DFT results

SevenNet-l3i5+D3(BJ) (machine-learned potential) gives chalcopyrite silver gallium telluride a GH of 8.66 GPa, a Hill-averaged Young's modulus of 24.38 GPa, a single-crystal elastic constant C11 of 54.71 GPa, a single-crystal elastic constant C12 of 38.76 GPa, a single-crystal elastic constant C13 of 39.30 GPa and a single-crystal elastic constant C33 of 51.08 GPa. MACE-MPA-0 (machine-learned potential) gives tetragonal PtNiGeSi in P4mm a GH of 50.85 GPa, a Hill-averaged Young's modulus of 137.4 GPa, a single-crystal elastic constant C11 of 190.4 GPa, a single-crystal elastic constant C12 of 128.5 GPa, a single-crystal elastic constant C13 of 111.0 GPa and a single-crystal elastic constant C33 of 329.2 GPa. PET-OMAD-S (machine-learned potential) predicts that rhombohedral Hf6NbN7 (hafnium niobium nitride) in R-3m has a GH of 155.8 GPa, a Hill-averaged Young's modulus of 388.7 GPa, a single-crystal elastic constant C11 of 451.1 GPa, a single-crystal elastic constant C12 of 135.4 GPa, a single-crystal elastic constant C13 of 182.8 GPa and a single-crystal elastic constant C33 of 401.6 GPa. PET-OMat-S (machine-learned potential) predicts that rhombohedral Pd2Cu3 intermetallic in R-3m has a GH of 54.62 GPa, a Hill-averaged Young's modulus of 146.1 GPa, a single-crystal elastic constant C11 of 239.3 GPa, a single-crystal elastic constant C12 of 104.7 GPa, a single-crystal elastic constant C13 of 104.4 GPa and a single-crystal elastic constant C33 of 243.4 GPa. PET-OMAD-S (machine-learned potential) predicts that monoclinic In3Al2GaP3As3 in Cm has a GH of 32.35 GPa, a Hill-averaged Young's modulus of 83.10 GPa, a Poisson's ratio from the Hill-averaged bulk and shear moduli of 0.285, an empirical Vickers hardness estimate of 4.884 GPa, a longitudinal sound velocity vl (polycrystalline) of 4.880 km s⁻¹ and a speed of sound (shear waves, polycrystal) of 2.678 km s⁻¹. PET-MAD-S 1.6 (machine-learned potential) gives trigonal Al2AsSb in P3m1 a GH of 32.08 GPa, a Hill-averaged Young's modulus of 81.38 GPa, a single-crystal elastic constant C11 of 102.9 GPa, a single-crystal elastic constant C12 of 39.79 GPa, a single-crystal elastic constant C13 of 28.67 GPa and a single-crystal elastic constant C33 of 127.1 GPa. SevenNet-l3i5 (machine-learned potential) gives tetragonal AgFeAs (silver iron arsenide) in P4/nmm (remark: doubtful: it relaxed to a cell whose proportions differ from the given one's by over 8%) a GH of 14.23 GPa, a Hill-averaged Young's modulus of 40.87 GPa, a single-crystal elastic constant C11 of 108.7 GPa, a single-crystal elastic constant C12 of 94.28 GPa, a single-crystal elastic constant C13 of 101.1 GPa and a single-crystal elastic constant C33 of 198.9 GPa. PET-OMAD-S (machine-learned potential) predicts that monoclinic SnSi4C2Ge3 in Cm has a GH of 61.00 GPa, a Hill-averaged Young's modulus of 152.4 GPa, a Poisson's ratio from the Hill-averaged bulk and shear moduli of 0.249, an empirical Vickers hardness estimate of 9.212 GPa, a longitudinal sound velocity vl (polycrystalline) of 6.352 km s⁻¹ and a speed of sound (shear waves, polycrystal) of 3.670 km s⁻¹. MACE-MPA-0 (machine-learned potential) predicts that FePtNi6 in P4/mmm has a GH of 93.75 GPa, a Hill-averaged Young's modulus of 245.1 GPa, a single-crystal elastic constant C11 of 290.4 GPa, a single-crystal elastic constant C12 of 176.6 GPa, a single-crystal elastic constant C13 of 171.2 GPa and a single-crystal elastic constant C33 of 288.7 GPa. MEAM (force field) gives monoclinic Mn2Fe3 intermetallic in C2/m a GH of 43.93 GPa, a Hill-averaged Young's modulus of 120.1 GPa, a Poisson's ratio from the Hill-averaged bulk and shear moduli of 0.367, a longitudinal sound velocity vl (polycrystalline) of 5.220 km s⁻¹, a speed of sound (shear waves, polycrystal) of 2.396 km s⁻¹ and a Debye temperature (elastic) of 350.7 K. DFT (PBEsol) gives trigonal Cd6S5Te in P3m1 (remark: doubtful) a GH of 12.86 GPa, a Hill-averaged Young's modulus of 35.90 GPa, a single-crystal elastic constant C11 of 73.31 GPa, a single-crystal elastic constant C12 of 55.52 GPa, a single-crystal elastic constant C13 of 41.86 GPa and a single-crystal elastic constant C33 of 90.62 GPa. CHGNet 0.3.0 (machine-learned potential) gives tetragonal tungsten(VI) oxide in P4/nmm a GH of 80.27 GPa, a Hill-averaged Young's modulus of 207.1 GPa, a single-crystal elastic constant C11 of 297.0 GPa, a single-crystal elastic constant C12 of 196.8 GPa, a single-crystal elastic constant C13 of 79.34 GPa and a single-crystal elastic constant C33 of 228.2 GPa.